Simulation summary

Sr2CaP4 (Fdd2) / SCAN / CBM effective mass: 0.45 m₀
ZnCPN (Fdd2) / r²SCAN / CBM effective mass: 0.65 m₀
Y₂Sc₄AlIn₃N₁₀ (C2) / PBEsol (remark: doubtful) / CBM effective mass: 0.58 m₀
CuBSSe (I2₁2₁2₁) / PBEsol (remark: doubtful: two programs disagree under PBEsol) / CBM effective mass: 0.39 m₀
Sr₅Pb₃O₈ (Imm2) / r2SCAN+rVV10 / CBM effective mass: 0.77 m₀
CsZnAs (P6̄m2) / PBEsol / CBM effective mass: 0.05 m₀
Sc₂CuS₂Te₂O₁₄ (P1̄) / r²SCAN (remark: doubtful: a reported test of magnetic order or of stability may not show what is said of it) / CBM effective mass: 3.48 m₀
LiLuSeS (P1) / r2SCAN+rVV10 (remark: doubtful) / CBM effective mass: 0.42 m₀
MgZnGeO₄ (Imma) / PBEsol / CBM effective mass: 0.27 m₀
MgZn₃Se₂TeS (Cm) / PBEsol+D3 / CBM effective mass: 0.14 m₀
BeZn₂Hg₂Te₅ (Pm) / WC / CBM effective mass: 0.04 m₀
Fr2AgAuCl6 (I4/mmm) / r²SCAN / CBM effective mass: 0.50 m₀